Simulation summary

At the DFT-LDA level, ScZr4TiSi4 [P4/m] shows a mean atomic volume of 17 Å³/atom.